Calculated properties

When CaCO3 (R-3c) is measured, the bulk modulus is 73.2 GPa (calcite).
Q: What does r²SCAN give for calcite CaCO3 [R-3c]?
A: The bulk modulus is 83 GPa.

Task: estimate the r²SCAN result for Ga4As2O9 [P2/m].
Answer: bulk modulus 120 GPa

Q: What does r²SCAN give for monoclinic Ba<sub>3</sub>Al<sub>12</sub>S<sub>20</sub> [P2<sub>1</sub>, monoclinic]?
A: The bulk modulus is 33 GPa.

Task: estimate the r²SCAN result for orthorhombic LiRhSiO₄ [Pnma, orthorhombic].
Answer: bulk modulus 150 GPa

Task: estimate the r²SCAN result for Sr3Ru4O16 [P-4].
Answer: bulk modulus 42 GPa

Task: estimate the r²SCAN result for SrAs2O6 [P63/mcm].
Answer: bulk modulus 125 GPa

Task: estimate the r²SCAN+rVV10 result for trigonal PrCdPSe [P3m1, trigonal].
Answer: bulk modulus 64 GPa

Task: estimate the r²SCAN result for orthorhombic Sc<sub>12</sub>Co<sub>2</sub>IrSnSi<sub>2</sub> [Immm, orthorhombic].
Answer: bulk modulus 86 GPa

Q: What does r²SCAN give for trigonal Zr<sub>8</sub>Os<sub>13</sub>Si<sub>3</sub> [P-3m1, trigonal]?
A: The bulk modulus is 252 GPa.

Q: What does r²SCAN give for orthorhombic ordered Ta<sub>0.25</sub>Nb<sub>0.75</sub>C [Cmmm, orthorhombic]?
A: The bulk modulus is 319 GPa.

Q: What does r²SCAN give for rhombohedral Li<sub>2</sub>MgZr<sub>2</sub>N<sub>4</sub> [R-3m, rhombohedral]?
A: The bulk modulus is 161 GPa.

Q: What does r²SCAN give for orthorhombic TiGeSb [Pnma, orthorhombic]?
A: The bulk modulus is 103 GPa.

Task: estimate the r²SCAN result for hexagonal ordered TiVGa<sub>0.5</sub>Al<sub>0.5</sub>C [P-6m2, hexagonal].
Answer: bulk modulus 170 GPa

Q: What does r²SCAN give for monoclinic Rb<sub>4</sub>Fe<sub>16</sub>GeTe<sub>19</sub> [C2, monoclinic]?
A: The bulk modulus is 17 GPa.

Task: estimate the r²SCAN result for Bi4AuMo2ReO16 [P1].
Answer: bulk modulus 39 GPa

Q: What does r²SCAN give for monoclinic TiNb<sub>3</sub>WOsB<sub>4</sub> [Pm, monoclinic]?
A: The bulk modulus is 284 GPa.